Task: estimate the PBEsol on HSE06 geometries result for the Co(C) defect in diamond (C) (charge -1, spin 1, about C3v symmetry, nucleus: C with 4 C at 1.52 to 1.55 Å, 3.91 Å from the atom with the most spin, mean of 6 alike).
Answer: isotropic ¹³C hyperfine coupling a 14.0 MHz, axial ¹³C hyperfine coupling b (A∥ = a + 2b) 1.37 MHz and net spin on the atom (in its Voronoi cell) 0.022 electrons

Q: What does hybrid DFT (HSE06) give for Al on Si's site in 4H-SiC [P63mc] (4H polytype, charge 0, spin 1/2, on the hexagonal site of Si, about C1 symmetry, nucleus: C with 4 Si at 1.89 to 1.90 Å, 6.25 Å from the atom with the most spin) (remark: the cell is far too small for this state; sensitive to the k-mesh; rough, as it's sensitive to the k-mesh)?
A: The isotropic ¹³C hyperfine coupling a is 3.72 MHz and the axial ¹³C hyperfine coupling b (A∥ = a + 2b) is 5.53 MHz.

Q: What does hybrid DFT (HSE06) give for a C(O)-Mg(Zr) pair in monoclinic ZrO₂ (charge 0, spin 1, on the O site with 3 Zr at a mean 2.09 Å, about C1 symmetry, nucleus: C with 1 O at 1.32 Å, 3 Zr at 2.36 to 2.71 Å and 1 Mg at 2.40 Å, part of the defect and with the most spin)?
A: The isotropic ¹³C hyperfine coupling a is 47.3 MHz, the axial ¹³C hyperfine coupling b (A∥ = a + 2b) is -30.4 MHz, the net spin on the atom (in its Voronoi cell) is 1.198 electrons, the net s spin on the atom (in its PAW sphere) is 0.034 electrons and the net p spin on the atom (in its PAW sphere) is 0.598 electrons.

Q: What does PBEsol on HSE06 geometries give for a C(Al)-Ga(Al) pair in alpha-Al₂O₃ [R-3c, No. 167] (charge 0, spin 1/2, about C1 symmetry, nucleus: C with 3 O at 1.38 to 1.39 Å, part of the defect and with the most spin) (remark: this charge is never the stable one)?
A: The isotropic ¹³C hyperfine coupling a is 316 MHz, the axial ¹³C hyperfine coupling b (A∥ = a + 2b) is 72.8 MHz and the net spin on the atom (in its Voronoi cell) is 0.615 electrons.

Q: What does hybrid DFT (HSE06) give for C on B's site next to Mg on B's site in h-BN [P63/mmc] (at the measured lattice, charge -1, spin 1/2, about C1 symmetry, nucleus: C with 3 N at 1.33 to 1.43 Å, part of the defect and with the most spin) (remark: this charge is never the stable one)?
A: The isotropic ¹³C hyperfine coupling a is 86.3 MHz, the axial ¹³C hyperfine coupling b (A∥ = a + 2b) is 55.9 MHz, the net spin on the atom (in its Voronoi cell) is 0.455 electrons, the net s spin on the atom (in its PAW sphere) is 0.022 electrons and the net p spin on the atom (in its PAW sphere) is 0.288 electrons.